Calculated properties

## clean (110) facet of W, reaction [C7H5O]* + MoCl5 → Cl* + [C7H5O]MoCl4* at a full inhibitor layer of benzaldehyde (bound by benzaldehyde → C7H5O* + ½ H2; 2.0 per nm²), lateral cell area: 1.48 nm²
rev-vdW-DF2//r2SCAN+rVV10 results
remark: not checked against measurements
transition-state energy referenced to the reactants at infinite separation: -0.80 eV
ΔE‡ (from the adsorbed state): 0.99 eV
E(adsorbed products) − E(separated reactants): -1.93 eV

## a-MoO<sub>3</sub> with 4.1 OH/nm² (Mo native oxide model), reaction O-H* + Ru(tmm)(CO)3 → O-Ru(CO)3(tmm·H)* (Ru(tmm)(CO)3 = tricarbonyl(trimethylenemethane)ruthenium) at a full inhibitor layer of (dimethylamino)trimethylsilane (bound by SiMe3(NMe2) + H* → SiC3H9* + C2H7N; 2.7 per nm²), lateral cell area: 1.46 nm²
r2SCAN+rVV10 results
remark: not checked against measurements; a higher saddle may lie on the way; a surface atom is drawn up, over an unknown barrier; an unconfirmed saddle; one patch of a glass that a learned potential made
transition-state energy referenced to the reactants at infinite separation: 1.04 eV
ΔE‡ (from the adsorbed state): 1.55 eV
E<sub>TS</sub>(inhibited) − E<sub>TS</sub>(uninhibited), each at its best site: 0.99 eV

## a-SrTiO<sub>3</sub>, reaction Sr-O + H2O → Sr-OH + H-O of one molecule with one Sr-O bond, attack at Sr in 7-fold O coordination, breaking a typical 2.59 Å bond to O, which has 1 Ti and 3 Sr nearest neighbors and bond angles of 106°, 110° and 118° with that bond
PBE0-D3(BJ) on r2SCAN+rVV10 geometries results
remark: barely checked against measurements; a learned potential made the glass; other bonds change too; probably about 0.2 eV too low, to judge by coupled cluster on molecules; the search is unsure in glasses with a metal; the attacked bond doesn't fully break
E(TS) − E(free molecule) − E(empty glass): 0.19 eV
energy barrier relative to the most stable pre-reaction complex at the bond: 0.40 eV

## clean (111) facet of Cu, reaction [C4H9S]* + Ta(NMe2)5 → NMe2* + [C4H9S]Ta(NMe2)4 (Ta(NMe2)5 = pentakis(dimethylamido)tantalum) at a full inhibitor layer of butanethiol (bound by BuSH → C4H9S* + ½ H2; 6.1 per nm²), lateral cell area: 1.48 nm²
rev-vdW-DF2//r2SCAN+rVV10 results
remark: not checked against measurements; a surface atom is drawn up, over an unknown barrier; an inhibitor lifts off the surface, over an unknown barrier; includes a rearrangement of the surface; the top may be a constrained point on the way into the layer
transition-state energy referenced to the reactants at infinite separation: 2.48 eV

## clean (0001) facet of Ru, reaction RuCpEt(CO)2 → Ru(C5H5)Et(CO)* + CO* (RuCpEt(CO)2 = dicarbonyl(cyclopentadienyl)(ethyl)ruthenium) at a full inhibitor layer of butanethiol (bound by BuSH → C4H9S* + ½ H2; 5.7 per nm²), lateral cell area: 1.57 nm²
r2SCAN+rVV10 results
remark: not checked against measurements; a structure isn't fully relaxed; a surface atom is drawn up, over an unknown barrier; from a constrained structure, not a true saddle; the inhibitors move aside, over an unknown barrier
transition-state energy referenced to the reactants at infinite separation: 5.02 eV
ΔE‡ (from the adsorbed state): 5.43 eV
E<sub>TS</sub>(inhibited) − E<sub>TS</sub>(uninhibited), each at its best site: 8.19 eV

## amorphous SiO2 with 4.1 OH per nm², reaction [C4H7O2]* + Ru(tmm)(CO)3 → [C4H7O2]Ru(tmm)(CO)2* + CO (Ru(tmm)(CO)3 = tricarbonyl(trimethylenemethane)ruthenium) at a full inhibitor layer of butanoic acid (bound by nPrCOOH + OH* → C4H7O2* + H2O; 3.4 per nm²), 1.45 nm² cell
rev-vdW-DF2//r2SCAN+rVV10 results
remark: not checked against measurements; an unconfirmed saddle; one patch of a glass that a learned potential made; the slab has a lower form
transition-state energy referenced to the reactants at infinite separation: 1.41 eV
ΔE‡ (from the adsorbed state): 2.04 eV

## a-HfO<sub>2</sub> (6.7 OH/nm²), reaction O-H* + HfCp2Cl2 → O-Hf(C5H5)Cl2* + CpH (HfCp2Cl2 = dichlorobis(cyclopentadienyl)hafnium) at a full inhibitor layer of aniline (bound by aniline + OH* → C6H6N* + H2O; 4.2 per nm²), lateral cell area: 1.19 nm²
HSE06-D3(BJ)//r2SCAN+rVV10 results
remark: not checked against measurements; from a constrained structure, not a true saddle; one patch of a glass that a learned potential made
transition-state energy referenced to the reactants at infinite separation: 5.07 eV
ΔE‡ (from the adsorbed state): 5.86 eV
E<sub>TS</sub>(inhibited) − E<sub>TS</sub>(uninhibited), each at its best site: 5.90 eV

## a-MgAl<sub>2</sub>O<sub>4</sub>, reaction Mg-O + H2O → Mg-OH + H-O of one molecule with one Mg-O bond, attack at Mg in 5-fold O coordination, breaking a typical 2.2 Å bond to O, which has 2 Al and 2 Mg nearest neighbors and bond angles of 90°, 95° and 106° with that bond
r2SCAN on r2SCAN+rVV10 geometries results
remark: barely checked against measurements; a learned potential made the glass; other bonds change too; probably about 0.2 eV too low, to judge by coupled cluster on molecules; the search is unsure in glasses with a metal
E(TS) − E(free molecule) − E(empty glass): 1.38 eV
energy barrier relative to the most stable pre-reaction complex at the bond: 0.30 eV

## a-Ta<sub>2</sub>O<sub>5</sub> with 4.7 OH/nm², reaction O-H* + AlMe2Cl → O-AlMeCl* + CH4 (first ligand exchange), 1.27 nm² slab cell
RPBE//r2SCAN+rVV10 results
remark: r2SCAN+rVV10 missed its lab check on barriers; one patch of a glass that a learned potential made
apparent barrier referenced to separated reactants: -0.52 eV
activation energy of the reverse reaction starting from the adsorbed products: 0.83 eV

## β-Si<sub>3</sub>N<sub>4</sub>(0001) with 6.0 × 10¹⁴ cm⁻² OH and 6.0 × 10¹⁴ cm⁻² NH, reaction Ru(tmm)(CO)3 → Ru(tmm)(CO)2* + CO (Ru(tmm)(CO)3 = tricarbonyl(trimethylenemethane)ruthenium) at a full inhibitor layer of (dimethylamino)trimethylsilane (bound by SiMe3(NMe2) + H* → SiC3H9* + C2H7N; 2.0 per nm²), lateral cell area: 1.50 nm²
optB88-vdW//r2SCAN+rVV10 results
remark: not checked against measurements; a higher saddle may lie on the way; an unconfirmed saddle; the slab has a lower form
transition-state energy referenced to the reactants at infinite separation: 2.39 eV
ΔE‡ (from the adsorbed state): 2.95 eV
E<sub>TS</sub>(inhibited) − E<sub>TS</sub>(uninhibited), each at its best site: 1.45 eV

## a-Al<sub>2</sub>O<sub>3</sub> (7.2 OH/nm²), reaction MoCl5 → MoCl4* + Cl* at a full inhibitor layer of aniline (bound by aniline + OH* → C6H6N* + H2O; 4.5 per nm²), lateral cell area: 1.11 nm²
rev-vdW-DF2//r2SCAN+rVV10 results
remark: not checked against measurements; a structure isn't fully relaxed; from a constrained structure, not a true saddle; one patch of a glass that a learned potential made; the slab has a lower form
transition-state energy referenced to the reactants at infinite separation: 3.44 eV
ΔE‡ (from the adsorbed state): 4.01 eV
E<sub>TS</sub>(inhibited) − E<sub>TS</sub>(uninhibited), each at its best site: 4.86 eV

## a-Y<sub>2</sub>Si<sub>2</sub>O<sub>7</sub>, reaction Si-O + H2O → Si-OH + H-O of one molecule with one Si-O bond, single reaction site chosen for low E<sub>product</sub>, 1.7 Å bond, first shell of attacked Si: 4 O, of leaving O: 2 Si and 1 Y, θ at O = 128° and 139° relative to the bond
PBE0-D3(BJ) on r2SCAN+rVV10 geometries results
remark: barely checked against measurements; a learned potential made the glass; other bonds change too; probably about 0.2 eV too low, to judge by coupled cluster on molecules; the search is unsure in glasses with a metal; the highest of 3 saddles; the H passes by way of another atom
E(TS) − E(free molecule) − E(empty glass): 1.28 eV

## hydroxylated (-111) surface of monoclinic ZrO<sub>2</sub>, with 4.5 bridging OH groups per nm², reaction O-H* + Ru(EtCp)2 → O-Ru(EtCp)* + EtCpH (Ru(EtCp)2 = bis(ethylcyclopentadienyl)ruthenium) at a full inhibitor layer of butanal (bound by butanal + H* → C4H9O*; 3.0 per nm²), lateral cell area: 1.33 nm²
r2SCAN+rVV10 results
remark: not checked against measurements; from a constrained structure, not a true saddle
transition-state energy referenced to the reactants at infinite separation: 3.20 eV
ΔE‡ (from the adsorbed state): 3.92 eV
E<sub>TS</sub>(inhibited) − E<sub>TS</sub>(uninhibited), each at its best site: 2.41 eV

## bare Co(0001), reaction [C6H5N]H* + HfCl4 → [C6H5N]HfCl3* + HCl at a full inhibitor layer of aniline (bound by aniline → C6H6N* + ½ H2; 2.0 per nm²), 1.47 nm² cell
r2SCAN+rVV10 results
remark: not checked against measurements; from a constrained structure, not a true saddle; the true top may be higher
transition-state energy referenced to the reactants at infinite separation: -0.33 eV
ΔE‡ (from the adsorbed state): 1.79 eV

## amorphous SiOₓ with x = 1.5 (modelled as Si44O66), reaction Si-O + HF → Si-F + H-O of one molecule with one Si-O bond, at one 1.64 Å bond picked as typical, with the attacked Si bonded to 4 O, and the leaving O to 2 Si at an angle of 124° to the bond
r2SCAN+rVV10 results
remark: barely checked against measurements; the glass is a bond-switching model; probably about 0.2 eV too low, to judge by coupled cluster on molecules; the highest of 2 saddles
E(TS) − E(free molecule) − E(empty glass): 1.03 eV
energy barrier relative to the most stable pre-reaction complex at the bond: 1.56 eV

## AlN(0001) with 0.75 ML NH<sub>2</sub> + 0.25 ML NH<sub>3</sub> on the surface Al atoms, reaction Mo(PhEt)2 → Mo(PhEt)* + PhEt (Mo(PhEt)2 = bis(ethylbenzene)molybdenum), lateral cell area: 1.00 nm²
optB88-vdW//r2SCAN+rVV10 results
remark: r2SCAN+rVV10 missed its lab check on barriers; a lower path may exist; a structure isn't fully relaxed; from a constrained structure, not a true saddle; the polar slab has an unscreened field
transition-state energy referenced to the reactants at infinite separation: 0.30 eV

## a-TiO<sub>2</sub> (4.1 OH/nm²), reaction Ru(tmm)(CO)3 → Ru(tmm)(CO)2* + CO (Ru(tmm)(CO)3 = tricarbonyl(trimethylenemethane)ruthenium) at a full inhibitor layer of butanethiol (bound by BuSH + OH* → C4H9S* + H2O; 2.7 per nm²), lateral cell area: 1.46 nm²
r2SCAN+rVV10 results
remark: not checked against measurements; one patch of a glass that a learned potential made
transition-state energy referenced to the reactants at infinite separation: 1.26 eV
ΔE‡ (from the adsorbed state): 2.02 eV
E<sub>TS</sub>(inhibited) − E<sub>TS</sub>(uninhibited), each at its best site: 0.28 eV
E(adsorbed products) − E(separated reactants): 1.01 eV
ΔE<sub>rxn</sub> (separated reactants → separated products): 1.02 eV

## clean (110) facet of Mo, reaction Ru(EtCp)2 → C14H17Ru* + H* (by C-H scission; Ru(EtCp)2 = bis(ethylcyclopentadienyl)ruthenium) at a full inhibitor layer of butylphosphonic acid (bound by BuPO3H2 → PC4H10O3* + ½ H2; 5.9 per nm²), lateral cell area: 1.54 nm²
rev-vdW-DF2//r2SCAN+rVV10 results
remark: not checked against measurements; a surface atom is drawn up, over an unknown barrier; an inhibitor lifts off the surface, over an unknown barrier; from a constrained structure, not a true saddle; includes a rearrangement of the surface; its electronic state is in doubt; the inhibitors move aside, over an unknown barrier
transition-state energy referenced to the reactants at infinite separation: 8.82 eV
ΔE‡ (from the adsorbed state): 9.27 eV
E<sub>TS</sub>(inhibited) − E<sub>TS</sub>(uninhibited), each at its best site: 11.52 eV

## amorphous SiOCN with 11% H (modelled as Si40O40N18C10H14), reaction Si-O + H2 → Si-H + H-O of one molecule with one Si-O bond, lowest found in a search over such bonds
r2SCAN+rVV10 results
remark: barely checked against measurements; the glass is a bond-switching model; probably about 0.2 eV too low, to judge by coupled cluster on molecules
E(TS) − E(free molecule) − E(empty glass): 1.71 eV

## Cu native-oxide surrogate, Cu<sub>2</sub>O(100) with 5.6 bridging OH per square nanometer, reaction O-H* + HfCl4 → O-HfCl3* + HCl at a full inhibitor layer of bis(dimethylamino)dimethylsilane (bound by SiMe2(NMe2)2 + H* → SiC4H12N* + C2H7N; 1.4 per nm²), lateral cell area: 1.43 nm²
optB88-vdW//r2SCAN+rVV10 results
remark: not checked against measurements
transition-state energy referenced to the reactants at infinite separation: -0.38 eV
ΔE‡ (from the adsorbed state): 1.07 eV
E<sub>TS</sub>(inhibited) − E<sub>TS</sub>(uninhibited), each at its best site: 0.30 eV
E(adsorbed products) − E(separated reactants): -0.62 eV
ΔE<sub>rxn</sub> (separated reactants → separated products): -0.45 eV

## hydrogen-free a-SiOC containing 9 at.% carbon (Si<sub>42</sub>C<sub>10</sub>O<sub>64</sub> cell), reaction Si-C + HF → Si-F + H-C of one molecule with one Si-C bond, avg. over 3 typical bond sites
PBE0-D3(BJ) on r2SCAN+rVV10 geometries results
remark: barely checked against measurements; the glass is a bond-switching model; probably about 0.2 eV too low, to judge by coupled cluster on molecules
E(TS) − E(free molecule) − E(empty glass): 2.18 eV
energy barrier relative to the most stable pre-reaction complex at the bond: 2.26 eV